Computed values

Calculations on Au2SnBi (space group Pmmn) with DFT-PBEsol yield an E − E(Cm) of -2.90 meV per atom.

Calculations on gallium dibromide (space group P$\bar{3}$m1) with DFT-HSE06 (remark: doubtful: it includes the strain energy of another functional's geometry) yield an E − E(Cm) of 329.8 meV per atom.